Relaxed structures from a DFT study of the ligand transfer F* + In(CH3)3 → CH3* + InF(CH3)2, which hands CH3 to a top Zr atom (originally bonded to 5 F and 3 O) on fluorinated monoclinic ZrO2(-111), with 18.0 F per nm²

They can include metastable forms and reference structures, such as a clean host or a free molecule. Learned potentials proposed many of the starting structures, and made any amorphous part.

A slab (C3F48H9InO48Zr36), relaxed in r2SCAN+rVV10 with the first 48 atoms held:
145
Lattice="11.9703 0 0 -4.9808 11.1149 0 0 0 27.5" pbc="T T F"
F 9.416 1.998 6.005
F 3.769 5.708 6.004
F -1.879 9.416 6
F 6.556 1.361 6.582
F 0.907 5.067 6.582
F 7.224 8.771 6.582
F 2.499 2.951 6.812
F 8.819 6.657 6.812
F 3.168 10.36 6.813
F -0.054 2.424 6.918
F 6.268 6.127 6.92
F 0.618 9.832 6.919
F 1.662 0.015 7.116
F 7.983 3.722 7.116
F 2.332 7.427 7.116
F 10.669 0.321 7.457
F 5.018 4.027 7.456
F -0.633 7.733 7.457
Zr 9.733 2.516 7.792
Zr 4.082 6.221 7.793
Zr -1.568 9.925 7.79
O 4.276 0.652 7.855
O -1.375 4.358 7.854
O 4.945 8.062 7.856
Zr 6.382 0.217 8.083
Zr 0.73 3.923 8.081
Zr 7.05 7.628 8.082
Zr 3.832 2.529 8.253
Zr -1.818 6.235 8.253
Zr 4.502 9.94 8.254
F 8.421 0.907 8.529
F 2.77 4.612 8.528
F -2.88 8.319 8.529
Zr 0.496 0.382 8.725
Zr 6.815 4.087 8.724
Zr 1.165 7.793 8.724
F 1.828 2.098 8.913
F 8.149 5.802 8.914
F 2.499 9.507 8.915
O 5.924 2.207 8.965
O 0.273 5.912 8.964
O 6.593 9.617 8.966
O -0.662 2.122 9.224
O 5.658 5.827 9.225
O 0.008 9.533 9.225
O 8.57 3.279 9.473
O 2.92 6.984 9.473
O -2.73 10.69 9.473
O 3.852 2.963 10.199
O -1.798 6.666 10.195
O 4.519 10.378 10.203
O 6.659 0.245 10.524
O 1.008 3.937 10.512
O 7.325 7.659 10.516
O 0.226 0.29 10.841
O 6.543 3.993 10.841
O 0.893 7.698 10.84
Zr 5.564 2.021 11.128
Zr -0.084 5.718 11.121
Zr 6.21 9.44 11.141
O 4.25 0.464 11.312
Zr -0.287 2.359 11.336
O -1.394 4.164 11.313
Zr 6.035 6.073 11.34
O 4.915 7.873 11.303
Zr 0.388 9.774 11.339
Zr 8.607 3.544 11.547
Zr 2.955 7.243 11.548
Zr -2.689 10.954 11.534
O 9.716 1.741 11.554
O 4.078 5.438 11.576
O -1.586 9.145 11.562
Zr -2.88 7.579 11.731
Zr 8.432 0.178 11.768
Zr 2.772 3.877 11.752
O 1.778 1.9 12.045
O 8.092 5.616 12.029
O 2.448 9.316 12.033
O 7.323 1.964 12.384
O 1.673 5.653 12.359
O -3.988 9.376 12.384
O 4.474 2.927 12.683
O -1.167 6.63 12.668
O 5.163 10.359 12.702
O -0.272 2.569 13.411
O 6.09 6.396 13.407
O 0.405 10.035 13.4
O 2.63 0.048 13.667
O 8.992 3.817 13.652
O 3.327 7.487 13.656
O 2.392 3.677 13.907
O -3.225 7.395 13.882
O 3.05 11.099 13.916
F 6.485 3.832 13.958
F 0.854 7.5 13.951
Zr 2.162 9.22 14.137
F 0.161 0.052 14.197
Zr 1.488 1.808 14.154
Zr 7.83 5.531 14.151
F -0.095 4.961 14.331
F 5.538 1.274 14.359
F 6.227 8.773 14.474
Zr 4.482 3.356 14.626
Zr -1.133 7.042 14.61
Zr -3.619 9.367 14.689
Zr 5.093 10.783 14.698
Zr 7.581 1.994 14.802
Zr 1.957 5.664 14.807
O 9.661 1.575 14.998
O 4.072 5.245 14.976
O -1.552 8.927 14.99
Zr -1.422 3.392 15.121
Zr 4.91 7.103 15.107
Zr -0.74 10.794 15.131
F 3.29 1.852 15.426
F -2.365 5.608 15.432
F 3.909 9.245 15.428
F 0.344 2.227 15.773
F 6.664 5.887 15.758
F 1.002 9.588 15.757
F 8.387 3.497 15.965
F 0.228 6.611 16.039
F 2.769 7.12 15.99
F -2.884 10.81 15.986
F 5.843 2.945 16.055
F 8.052 8.327 16.248
F 7.416 0.832 16.29
F 1.829 4.499 16.296
F 6.082 10.503 16.362
F -1.041 4.033 16.848
F 4.583 0.209 16.904
F 5.245 7.591 16.897
H 9.496 1.808 18.017
H 2.693 10.051 17.968
H -0.713 1.825 18.289
H 3.369 8.458 18.401
C 10.302 1.465 18.672
C 3.32 9.51 18.679
In 5.295 10.41 18.851
H 7.041 8.305 18.979
H -4.008 9.823 19.006
C 7.079 9.313 19.392
H 10.139 1.939 19.643
H 2.832 9.583 19.655
H 7.175 9.241 20.476

A slab (C3F48H9InO48Zr36), relaxed in r2SCAN+rVV10 with the first 48 atoms held:
145
Lattice="11.9703 0 0 -4.9808 11.1149 0 0 0 27.5" pbc="T T F"
F 9.416 1.998 6.005
F 3.769 5.708 6.004
F -1.879 9.416 6
F 6.556 1.361 6.582
F 0.907 5.067 6.582
F 7.224 8.771 6.582
F 2.499 2.951 6.812
F 8.819 6.657 6.812
F 3.168 10.36 6.813
F -0.054 2.424 6.918
F 6.268 6.127 6.92
F 0.618 9.832 6.919
F 1.662 0.015 7.116
F 7.983 3.722 7.116
F 2.332 7.427 7.116
F 10.669 0.321 7.457
F 5.018 4.027 7.456
F -0.633 7.733 7.457
Zr 9.733 2.516 7.792
Zr 4.082 6.221 7.793
Zr -1.568 9.925 7.79
O 4.276 0.652 7.855
O -1.375 4.358 7.854
O 4.945 8.062 7.856
Zr 6.382 0.217 8.083
Zr 0.73 3.923 8.081
Zr 7.05 7.628 8.082
Zr 3.832 2.529 8.253
Zr -1.818 6.235 8.253
Zr 4.502 9.94 8.254
F 8.421 0.907 8.529
F 2.77 4.612 8.528
F -2.88 8.319 8.529
Zr 0.496 0.382 8.725
Zr 6.815 4.087 8.724
Zr 1.165 7.793 8.724
F 1.828 2.098 8.913
F 8.149 5.802 8.914
F 2.499 9.507 8.915
O 5.924 2.207 8.965
O 0.273 5.912 8.964
O 6.593 9.617 8.966
O -0.662 2.122 9.224
O 5.658 5.827 9.225
O 0.008 9.533 9.225
O 8.57 3.279 9.473
O 2.92 6.984 9.473
O -2.73 10.69 9.473
O 3.851 2.962 10.199
O -1.797 6.671 10.197
O 4.521 10.375 10.202
O 6.656 0.242 10.517
O 1.007 3.945 10.513
O 7.324 7.654 10.511
O 0.224 0.288 10.84
O 6.543 3.992 10.839
O 0.893 7.698 10.839
Zr 5.558 2.021 11.128
Zr -0.091 5.723 11.125
Zr 6.224 9.431 11.127
O 4.252 0.462 11.316
Zr -0.285 2.362 11.336
O -1.399 4.166 11.303
Zr 6.035 6.068 11.336
O 4.921 7.872 11.311
Zr 0.387 9.771 11.339
Zr 8.607 3.542 11.544
Zr 2.955 7.246 11.545
Zr -2.693 10.951 11.542
O 9.721 1.737 11.565
O 4.07 5.441 11.563
O -1.58 9.147 11.565
Zr -2.88 7.585 11.743
Zr 8.419 0.177 11.756
Zr 2.77 3.883 11.751
O 1.781 1.905 12.036
O 8.093 5.615 12.027
O 2.448 9.315 12.036
O 7.322 1.958 12.375
O 1.67 5.662 12.369
O -3.981 9.368 12.369
O 4.478 2.939 12.683
O -1.172 6.637 12.679
O 5.143 10.343 12.692
O -0.25 2.631 13.402
O 6.063 6.325 13.406
O 0.417 10.027 13.408
O 2.656 0.073 13.663
O 8.994 3.811 13.651
O 3.339 7.493 13.658
O 2.399 3.691 13.905
O -3.247 7.396 13.887
O 3.065 11.093 13.906
F 0.172 0.104 13.959
F 6.502 3.803 13.974
F 0.85 7.504 13.967
Zr 1.508 1.818 14.146
Zr 7.83 5.527 14.143
Zr 2.18 9.222 14.151
F 5.542 1.276 14.346
F -0.101 4.983 14.353
F 6.22 8.689 14.356
Zr 4.493 3.363 14.629
Zr -1.156 7.064 14.624
Zr 5.162 10.773 14.635
Zr 7.587 1.964 14.799
Zr 1.943 5.676 14.803
Zr -3.695 9.381 14.769
O 9.692 1.542 14.972
O 4.048 5.243 15.02
O -1.593 8.946 15.003
Zr -1.419 3.384 15.093
Zr 4.908 7.085 15.102
Zr -0.742 10.79 15.104
F 3.298 1.868 15.424
F -2.358 5.587 15.434
F 3.972 9.282 15.435
F 0.318 2.145 15.75
F 6.659 5.875 15.758
F 1.008 9.577 15.761
F 8.406 3.443 15.969
F 2.746 7.164 15.973
F -2.901 10.851 15.981
F 5.836 2.934 16.064
F 0.191 6.641 16.061
F 6.561 10.344 16.056
F 7.386 0.802 16.276
F 1.767 4.514 16.289
F 8.107 8.211 16.255
F 4.56 0.19 16.89
F -1.069 3.916 16.87
F 5.247 7.618 16.882
H 4.499 11.014 17.704
H 9.826 1.652 17.795
H 2.444 1.527 18.072
H 1.154 2.747 18.247
C 9.965 0.688 18.287
In 0.097 0.224 18.65
C 1.565 1.822 18.648
H 6.946 8.595 18.769
H -3.324 9.092 18.914
H 9.418 0.737 19.232
C 7.624 9.321 19.217
H 1.895 1.999 19.674
H 7.567 9.224 20.304

A slab (C3F48H9InO48Zr36), relaxed in r2SCAN+rVV10 with the first 48 atoms held:
145
Lattice="11.9703 0 0 -4.9808 11.1149 0 0 0 27.5" pbc="T T F"
F 9.416 1.998 6.005
F 3.769 5.708 6.004
F -1.879 9.416 6
F 6.556 1.361 6.582
F 0.907 5.067 6.582
F 7.224 8.771 6.582
F 2.499 2.951 6.812
F 8.819 6.657 6.812
F 3.168 10.36 6.813
F -0.054 2.424 6.918
F 6.268 6.127 6.92
F 0.618 9.832 6.919
F 1.662 0.015 7.116
F 7.983 3.722 7.116
F 2.332 7.427 7.116
F 10.669 0.321 7.457
F 5.018 4.027 7.456
F -0.633 7.733 7.457
Zr 9.733 2.516 7.792
Zr 4.082 6.221 7.793
Zr -1.568 9.925 7.79
O 4.276 0.652 7.855
O -1.375 4.358 7.854
O 4.945 8.062 7.856
Zr 6.382 0.217 8.083
Zr 0.73 3.923 8.081
Zr 7.05 7.628 8.082
Zr 3.832 2.529 8.253
Zr -1.818 6.235 8.253
Zr 4.502 9.94 8.254
F 8.421 0.907 8.529
F 2.77 4.612 8.528
F -2.88 8.319 8.529
Zr 0.496 0.382 8.725
Zr 6.815 4.087 8.724
Zr 1.165 7.793 8.724
F 1.828 2.098 8.913
F 8.149 5.802 8.914
F 2.499 9.507 8.915
O 5.924 2.207 8.965
O 0.273 5.912 8.964
O 6.593 9.617 8.966
O -0.662 2.122 9.224
O 5.658 5.827 9.225
O 0.008 9.533 9.225
O 8.57 3.279 9.473
O 2.92 6.984 9.473
O -2.73 10.69 9.473
O 3.855 2.952 10.2
O -1.795 6.682 10.193
O 4.519 10.37 10.222
O 1.005 3.953 10.516
O 7.324 7.668 10.534
O 6.678 0.242 10.561
O 0.222 0.293 10.847
O 6.549 3.983 10.84
O 0.897 7.703 10.844
Zr -0.108 5.733 11.14
Zr 5.549 2.023 11.152
Zr 6.216 9.45 11.181
O 4.252 0.467 11.318
Zr -0.277 2.373 11.333
O -1.417 4.168 11.275
Zr 6.038 6.073 11.307
O 4.921 7.869 11.323
Zr 0.404 9.785 11.357
Zr 8.619 3.54 11.517
O 4.06 5.441 11.522
Zr 2.956 7.242 11.523
Zr -2.689 10.954 11.543
O 9.724 1.735 11.579
O -1.561 9.155 11.573
Zr 2.799 3.872 11.745
Zr -2.855 7.592 11.749
Zr 8.471 0.131 11.814
O 1.792 1.911 12.016
O 8.094 5.614 12.002
O 2.461 9.289 12.075
O 7.328 1.949 12.424
O 1.655 5.658 12.379
O -3.96 9.389 12.387
O 4.518 2.967 12.698
O -1.195 6.592 12.693
O 5.136 10.304 12.764
O -0.188 2.771 13.372
O 6.025 6.251 13.379
O 0.473 10.118 13.413
O 3.287 7.382 13.633
O 2.62 0.107 13.676
O 8.883 3.776 13.65
O 2.423 3.713 13.904
O -3.277 7.389 13.872
F 0.147 0.165 13.992
F 0.755 7.513 14.046
O 3.069 11.057 14.009
Zr 1.49 1.859 14.115
Zr 7.799 5.532 14.093
Zr 2.163 9.174 14.181
F 6.48 3.773 14.28
F 6.314 8.641 14.385
F 5.526 1.406 14.469
F -0.103 5.104 14.528
Zr 7.729 1.972 14.582
Zr 2.005 5.742 14.638
O 9.779 1.594 14.718
Zr 4.43 3.389 14.735
Zr -1.258 7.093 14.701
Zr -3.625 9.419 14.75
O -1.531 9.027 14.786
Zr 5.221 10.784 14.846
O 4.035 5.316 15.031
Zr -1.414 3.443 15.11
Zr 4.942 7.1 15.064
Zr -0.72 10.858 15.122
F 4.043 9.109 15.285
F 3.212 1.858 15.446
F -2.431 5.503 15.42
F 0.323 2.196 15.749
F 6.726 6.039 15.747
F 1.025 9.679 15.781
F 2.467 7.337 15.867
F 8.468 3.294 16
F -2.736 10.78 16.044
F 6.794 10.233 16.064
F -3.515 8.169 16.23
F 7.172 1.069 16.265
F 1.774 4.722 16.25
F -0.269 6.924 16.348
F 5.288 3.193 16.445
F 4.48 11.086 16.733
F 4.621 0.22 16.94
F 5.046 7.46 16.927
C -1.104 3.79 17.268
H -0.095 4.16 17.461
H -1.192 2.805 17.744
H -1.842 4.465 17.703
H 3.119 8.704 17.899
H 1.391 9.04 18.172
In 7.765 0.228 18.267
H 8.691 2.736 18.544
C 2.405 9.272 18.491
H 6.944 2.676 18.826
C 7.896 2.192 19.047
H 2.524 9.013 19.542
H 8.068 2.185 20.121

A slab (C3F48H9InO48Zr36), relaxed in r2SCAN+rVV10 with the first 48 atoms held:
145
Lattice="11.9703 0 0 -4.9808 11.1149 0 0 0 27.5" pbc="T T F"
F 9.416 1.998 6.005
F 3.769 5.708 6.004
F -1.879 9.416 6
F 6.556 1.361 6.582
F 0.907 5.067 6.582
F 7.224 8.771 6.582
F 2.499 2.951 6.812
F 8.819 6.657 6.812
F 3.168 10.36 6.813
F -0.054 2.424 6.918
F 6.268 6.127 6.92
F 0.618 9.832 6.919
F 1.662 0.015 7.116
F 7.983 3.722 7.116
F 2.332 7.427 7.116
F 10.669 0.321 7.457
F 5.018 4.027 7.456
F -0.633 7.733 7.457
Zr 9.733 2.516 7.792
Zr 4.082 6.221 7.793
Zr -1.568 9.925 7.79
O 4.276 0.652 7.855
O -1.375 4.358 7.854
O 4.945 8.062 7.856
Zr 6.382 0.217 8.083
Zr 0.73 3.923 8.081
Zr 7.05 7.628 8.082
Zr 3.832 2.529 8.253
Zr -1.818 6.235 8.253
Zr 4.502 9.94 8.254
F 8.421 0.907 8.529
F 2.77 4.612 8.528
F -2.88 8.319 8.529
Zr 0.496 0.382 8.725
Zr 6.815 4.087 8.724
Zr 1.165 7.793 8.724
F 1.828 2.098 8.913
F 8.149 5.802 8.914
F 2.499 9.507 8.915
O 5.924 2.207 8.965
O 0.273 5.912 8.964
O 6.593 9.617 8.966
O -0.662 2.122 9.224
O 5.658 5.827 9.225
O 0.008 9.533 9.225
O 8.57 3.279 9.473
O 2.92 6.984 9.473
O -2.73 10.69 9.473
O 3.849 2.954 10.22
O -1.799 6.652 10.208
O 4.529 10.385 10.193
O 6.655 0.257 10.537
O 7.324 7.666 10.525
O 1.028 3.947 10.561
O 0.227 0.294 10.85
O 6.543 4.003 10.843
O 0.893 7.678 10.838
Zr 5.546 2.036 11.172
Zr -0.1 5.728 11.16
Zr 6.2 9.448 11.166
O 4.257 0.452 11.339
O -1.4 4.177 11.327
Zr 6.037 6.086 11.327
O 4.895 7.871 11.267
Zr 0.387 9.773 11.304
Zr -0.259 2.374 11.362
Zr 8.614 3.557 11.534
Zr 2.966 7.231 11.513
O -1.597 9.141 11.51
Zr -2.696 10.944 11.527
O 9.742 1.757 11.556
O 4.073 5.432 11.576
Zr 8.464 0.183 11.741
Zr 2.816 3.826 11.817
Zr -2.855 7.581 11.752
O 8.092 5.634 12.02
O 2.441 9.3 11.986
O 1.816 1.87 12.075
O 7.35 1.995 12.383
O 1.676 5.644 12.439
O -4 9.367 12.394
O 4.479 2.897 12.748
O -1.126 6.664 12.723
O 5.106 10.3 12.716
O -0.132 2.744 13.391
O 6.107 6.513 13.384
O 0.345 9.875 13.376
O 3.254 7.455 13.65
O -2.366 11.077 13.644
O 8.882 3.834 13.666
O 2.994 11.085 13.817
O -3.227 7.426 13.919
O 2.435 3.637 14.022
F 6.453 3.883 13.997
F 0.057 0.117 14.076
Zr 7.798 5.585 14.114
Zr 2.149 9.221 14.065
Zr 1.49 1.758 14.195
F 5.644 1.183 14.303
F 0.852 7.46 14.356
O 9.797 1.666 14.572
F -0.09 5.113 14.555
Zr 2.108 5.658 14.602
F 6.187 8.855 14.562
Zr 7.702 1.998 14.655
O 4.155 5.286 14.736
Zr -3.67 9.464 14.657
Zr 4.575 3.353 14.821
Zr -1.219 7.108 14.753
Zr 4.998 10.845 14.777
Zr -1.405 3.468 15.105
Zr 4.915 7.153 15.119
O -1.635 9.025 15.078
Zr -0.703 10.797 15.055
F 3.392 1.695 15.293
F -2.437 5.549 15.436
F 3.857 9.19 15.409
F 1.116 9.81 15.729
F 0.363 2.332 15.783
F 6.627 5.885 15.752
F -3.223 11.081 15.87
F 6.173 2.661 16.011
F 8.544 3.309 16.008
F 2.869 6.986 16.013
F 8.17 0.641 16.104
F 1.661 4.761 16.328
F 8.032 8.448 16.259
F 6.006 10.747 16.404
F -0.418 6.884 16.49
F 3.991 3.656 16.753
F 4.364 0.026 16.923
F 5.236 7.567 16.938
C -1.184 3.792 17.304
H -0.218 4.246 17.531
H -1.978 4.414 17.716
H -1.232 2.803 17.774
H 1.072 1.718 18.003
H 2.799 1.365 18.231
In 2.466 4.007 18.348
C 1.959 1.963 18.581
H 3.849 6.29 18.588
H 2.111 6.628 18.659
C 2.901 5.968 19.015
H 1.773 1.753 19.633
H 2.952 6.007 20.101

A slab (CF47H3O48Zr36), relaxed in r2SCAN+rVV10 with the first 48 atoms held:
135
Lattice="11.9703 0 0 -4.9808 11.1149 0 0 0 27.5" pbc="T T F"
F 9.416 1.998 6.005
F 3.769 5.708 6.004
F -1.879 9.416 6
F 6.556 1.361 6.582
F 0.907 5.067 6.582
F 7.224 8.771 6.582
F 2.499 2.951 6.812
F 8.819 6.657 6.812
F 3.168 10.36 6.813
F -0.054 2.424 6.918
F 6.268 6.127 6.92
F 0.618 9.832 6.919
F 1.662 0.015 7.116
F 7.983 3.722 7.116
F 2.332 7.427 7.116
F 10.669 0.321 7.457
F 5.018 4.027 7.456
F -0.633 7.733 7.457
Zr 9.733 2.516 7.792
Zr 4.082 6.221 7.793
Zr -1.568 9.925 7.79
O 4.276 0.652 7.855
O -1.375 4.358 7.854
O 4.945 8.062 7.856
Zr 6.382 0.217 8.083
Zr 0.73 3.923 8.081
Zr 7.05 7.628 8.082
Zr 3.832 2.529 8.253
Zr -1.818 6.235 8.253
Zr 4.502 9.94 8.254
F 8.421 0.907 8.529
F 2.77 4.612 8.528
F -2.88 8.319 8.529
Zr 0.496 0.382 8.725
Zr 6.815 4.087 8.724
Zr 1.165 7.793 8.724
F 1.828 2.098 8.913
F 8.149 5.802 8.914
F 2.499 9.507 8.915
O 5.924 2.207 8.965
O 0.273 5.912 8.964
O 6.593 9.617 8.966
O -0.662 2.122 9.224
O 5.658 5.827 9.225
O 0.008 9.533 9.225
O 8.57 3.279 9.473
O 2.92 6.984 9.473
O -2.73 10.69 9.473
O 3.852 2.967 10.197
O -1.8 6.669 10.201
O 4.521 10.375 10.2
O 6.657 0.241 10.514
O 1.005 3.947 10.514
O 7.326 7.652 10.514
O 0.225 0.287 10.842
O 6.544 3.995 10.841
O 0.893 7.698 10.839
Zr 5.556 2.02 11.126
Zr -0.093 5.724 11.126
Zr 6.228 9.43 11.127
O 4.253 0.459 11.31
Zr -0.282 2.361 11.342
O -1.398 4.167 11.321
Zr 6.036 6.068 11.337
O 4.921 7.872 11.311
Zr 0.386 9.771 11.337
Zr 8.606 3.543 11.547
Zr 2.957 7.246 11.541
Zr -2.692 10.949 11.544
O 9.718 1.737 11.567
O 4.071 5.442 11.567
O -1.579 9.143 11.567
Zr 8.421 0.178 11.749
Zr 2.77 3.88 11.748
Zr -2.881 7.585 11.753
O 1.791 1.905 12.028
O 8.098 5.618 12.035
O 2.449 9.316 12.035
O 7.315 1.958 12.371
O 1.669 5.664 12.372
O -3.981 9.365 12.373
O 4.472 2.93 12.681
O -1.171 6.634 12.687
O 5.148 10.345 12.684
O -0.237 2.604 13.4
O 6.067 6.333 13.407
O 0.414 10.026 13.407
O 2.663 0.075 13.659
O 8.947 3.788 13.659
O 3.33 7.488 13.657
O 2.401 3.697 13.905
O -3.245 7.393 13.914
O 3.067 11.102 13.9
F 0.18 0.095 13.985
F 6.477 3.812 13.971
F 0.846 7.509 13.979
Zr 1.507 1.82 14.143
Zr 7.823 5.522 14.15
Zr 2.179 9.231 14.147
F 5.55 1.279 14.356
F -0.087 4.975 14.379
F 6.227 8.694 14.366
Zr 4.483 3.368 14.628
Zr -1.157 7.072 14.628
Zr 5.158 10.787 14.627
Zr 7.592 1.986 14.776
Zr 1.958 5.69 14.778
Zr -3.701 9.387 14.796
O 9.694 1.555 14.995
O 4.057 5.257 15.004
O -1.598 8.952 15.02
Zr -1.429 3.398 15.114
Zr 4.909 7.1 15.102
Zr -0.745 10.798 15.102
F 3.298 1.87 15.429
F -2.334 5.563 15.433
F 3.971 9.286 15.424
F 0.368 2.223 15.767
F 6.664 5.899 15.765
F 1.016 9.6 15.761
F 8.353 3.478 15.964
F 2.736 7.177 15.967
F -2.916 10.872 15.975
F 5.807 2.944 16.072
F 0.17 6.648 16.079
F 6.48 10.368 16.08
F 7.433 0.839 16.281
F 1.821 4.553 16.298
F 8.094 8.243 16.3
F 4.549 0.185 16.895
F 5.221 7.607 16.893
C -1.168 3.772 17.271
H -0.161 4.128 17.5
H 10.69 2.789 17.748
H -1.914 4.445 17.694
